crystal & space group & functional & E$_f$ [eV atom⁻¹] \\
\hline
Sc4Rh3Au & P4/mmm & r²SCAN & -1.01 \\
trigonal La$_2$AlSiBr$_2$ & P3m1, no. 156 & r²SCAN+rVV10 & -1.45 \\
monoclinic Tl$_2$CaCeSe$_4$ & P2/m, no. 10 & r²SCAN+rVV10 & -1.45 \\
monoclinic BaSmCl$_5$ & C2/c, no. 15 & r²SCAN+rVV10 & -2.88 \\
PdRhIrS4 & Imma & r²SCAN & -0.49 \\
orthorhombic CsTiS$_2$ & Ama2, no. 40 & r²SCAN+rVV10 & -1.58 \\
triclinic Mn$_7$Sn(PO$_4$)$_{12}$ & P1, no. 1 & r²SCAN+U & -2.08 \\
CsYTeSe & R3m & r²SCAN+rVV10 & -1.82 \\
La2RuIrP2O2 & P-4m2 & r²SCAN & -2.26 \\
trigonal Rb$_3$Cu$_2$PdCl$_9$ & P$\bar{3}$m1, no. 164 & r²SCAN+U & -1.34 \\
triclinic SrCl$_6$F$_2$ & P$\bar{1}$, no. 2 & r²SCAN+rVV10 & -1.46 \\
orthorhombic Sc$_3$RuSi$_3$ & Pnma, no. 62 & r²SCAN & -0.92 \\
orthorhombic K$_2$NiBr$_2$Cl$_2$ & Fmmm, no. 69 & r²SCAN+U+rVV10 & -1.45 \\
hexagonal Ti$_4$Zn$_3$ & P6/mmm, no. 191 & r²SCAN & -0.20 \\
rhombohedral Rb$_2$U$_3$PuO$_{12}$ & R$\bar{3}$m, no. 166 & r²SCAN+U & -3.07 \\
tetragonal MoIr$_5$Al$_4$ & P4/mmm, no. 123 & r²SCAN & -0.88 \\
monoclinic LiInTeSe & Cc, no. 9 & r²SCAN+rVV10 & -0.88 \\
orthorhombic Ba$_3$Ag$_4$Au$_4$ & Immm, no. 71 & r²SCAN & -0.51 \\
orthorhombic Nb$_{14}$PtSn & Cmmm, no. 65 & r²SCAN & -0.13 \\
monoclinic Mn$_3$Zn$_{22}$ & C2/m, no. 12 & r²SCAN & -0.03 \\
triclinic Sr$_2$AgIrO$_6$ & P$\bar{1}$, no. 2 & r²SCAN & -1.67 \\
orthorhombic ZrTiTe$_3$ & Cmc2$_1$, no. 36 & r²SCAN+rVV10 & -0.90 \\
tetragonal Mg$_3$Rh$_4$Ga & P4/mmm, no. 123 & r²SCAN & -0.60 \\
tetragonal Cs$_2$OsCl$_4$F$_2$ & I4/mmm, no. 139 & r²SCAN+rVV10 & -1.89 \\